DFT results

crystal & symmetry & method & result \\
\hline
Y6Co2Sb & Immm & r2SCAN & mean Bader effective charge Q$_{B}$ of Y 1.09 e; mean Bader effective charge Q$_{B}$ of Co -2.19 e; mean Bader effective charge Q$_{B}$ of Sb -2.19 e \\
intermetallic Nb$_{2}$MnGa$_{3}$ & R-3m & r2SCAN & Nb 4d orbital occupancy per atom 4.3; mean energy of the filled niobium 4d states measured from the Fermi level -2.02 eV; Mn 3d orbital occupancy per atom 5.7; mean energy of the filled manganese 3d states measured from the Fermi level -2.61 eV; Ga 4s orbital occupancy per atom 0.9; mean energy of the filled gallium 4s states measured from the Fermi level -7.68 eV \\
intermetallic YPtAuZn & R3m & r2SCAN & Drude plasma energy ħΩ_p 5.85 eV; Fermi velocity v$_{F}$ (rms) 7.42 ×10⁵ m/s; ρ$_{0}$ × λ 11.6 ×10⁻¹⁶ Ω m²; ω$_{p}$,min 4.15 eV; maximum plasma energy ħω_p 6.53 eV; resistivity × MFP along the best axis 9.70 ×10⁻¹⁶ Ω m² \\
CsRbTiO$_{3}$ (cesium rubidium titanium oxide) & C2/c & r2SCAN & shortest Ti–O bond length 1.78 Å; shortest Rb–O bond length 2.73 Å; shortest Cs–O bond length 2.92 Å \\
Th$_{2}$IrBr$_{2}$ (thorium iridium bromide) & R-3m & r²SCAN+rVV10 & N_6d(E$_{F}$) of Th in states/(eV·Th atom) 0.84; N_5f(E$_{F}$) of Th in states/(eV·Th atom) 0.21; N_5d(E$_{F}$) of Ir in states/(eV·Ir atom) 0.065; N_4p(E$_{F}$) of Br in states/(eV·Br atom) 0.044 \\
Sc5NpN6 & C2/m & r2SCAN & magnetic moment per atom 0.00 μB per atom \\
Rb2USCl5 & I4mm & r²SCAN+U & maximum spin moment within an atomic sphere 1.14 μ_B \\
Ag$_{2}$CrBr$_{6}$ (silver chromium bromide) & P-1 & HSE06 & calculated energy gap 0.00 eV \\
intermetallic Zr$_{3}$TiBi$_{2}$ & Immm & r2SCAN & mean Bader effective charge Q$_{B}$ of Zr 0.95 e; mean Bader effective charge Q$_{B}$ of Ti 0.62 e; mean Bader effective charge Q$_{B}$ of Bi -1.74 e \\
GaHCl$_{2}$ & C2/c & r²SCAN+rVV10 & mean Bader effective charge Q$_{B}$ of Ga 1.46 e; mean Bader effective charge Q$_{B}$ of H -0.27 e; mean Bader effective charge Q$_{B}$ of Cl -0.60 e \\
intermetallic Y$_{3}$Co$_{4}$Ni$_{2}$ & P-6m2 & r2SCAN & shortest Co–Co distance 2.26 Å; shortest Co–Ni bond length 2.26 Å; shortest Ni–Ni distance 2.26 Å; shortest Y–Ni bond length 2.97 Å; shortest Y–Co bond length 3.00 Å \\
intermetallic Y$_{2}$IrPt$_{3}$Al$_{4}$ & P-4m2 & r2SCAN & mean Bader effective charge Q$_{B}$ of Y 1.83 e; mean Bader effective charge Q$_{B}$ of Ir -2.22 e; mean Bader effective charge Q$_{B}$ of Pt -3.04 e; mean Bader effective charge Q$_{B}$ of Al 1.92 e \\